Co₆P₄Y (P-6m2, #187) by r2SCAN => volume scaling exponent of the magnetic moment 2.59, bulk modulus B 199 GPa